Computed values

Q: What does DFT-r2SCAN give for InAl3O6 in Pna21?
A: The heat of formation is -2.90 eV/atom.

Q: What does HSE06, with the vacuum from r2SCAN+rVV10 give for an Al3 As1 Se3(010) slab in Cm, No. 8?
A: The HSE06 ionisation potential (IP) is 5.75 eV and the EA (HSE06, most stable surface) is 3.83 eV.

Q: What does DFT-r2SCAN give for Al5 Ga2 V3 Zn2 in I4/mmm, No. 139?
A: The calculated density is 5.35 g/cm^3, the formation energy ΔEcp relative to the most competing phases is 34 meV per atom, the atomisation energy per atom is 3.62 eV/atom and the Fermi-level density of states is 0.27 per eV per atom.

Q: What does DFT-r2SCAN give for Ba2 N8 Si5 in Pmn21, No. 31?
A: The total magnetic moment per atom is 0.00 μB per atom.